Computed values

hydroxylated anatase TiO₂(001) at a terminal OH coverage of 4.7 nm⁻², surface Ti atom (bonded to 5 O, and to Cl of the adsorbate; 1.6 Å below the adsorbate-free surface's top heavy atom; one of 3 alike) beside intact adsorbed HfCl4, adsorbate coverage of 0.78 per nm² / r2SCAN ΔSCF on r2SCAN+rVV10 geometries (remark: its lab check passed, but had no case like this; the real surface's full reconstruction is left out; its calibration, in a metal, may not carry over; less sure for a transition metal in a compound) / Ti 2p3/2 core ionization energy (relative to the vacuum level of the surface with no adsorbate, calibrated using one experimental peak) 463.32 eV
bare, unpassivated (001) surface of the C54 polymorph of TiSi₂, surface Ti atom (bonded to 8 Si, and to Cl and Mo of the adsorbate; level with the adsorbate-free surface's top heavy atom; one of 2 alike) beside intact adsorbed MoCl5, adsorbate coverage of 0.64 per nm² / PBEsol ΔSCF on r2SCAN+rVV10 geometries (remark: its lab check passed, but had no case like this; the thin slab distorts; the surface is metastable, as it has a lower form; its calibration, in a metal, may not carry over; at best metastable, as a reacted form is lower) / binding energy of the Ti 2p3/2 photoemission line (zero at the Fermi level, calibrated using one measured line) 453.99 eV
TiN(100) (clean surface), surface Ti atom (bonded to H and 5 N; 0.1 Å below the adsorbate-free surface's top heavy atom; one of 2 alike) beside intact adsorbed SiH3(NMe2), adsorbate coverage of 0.86 per nm² / PBEsol ΔSCF on r2SCAN+rVV10 geometries (remark: its lab check passed, but had no case like this; its calibration, in a metal, may not carry over) / binding energy of the Ti 2p3/2 photoemission line (zero at the Fermi level, calibrated using one measured line) 454.79 eV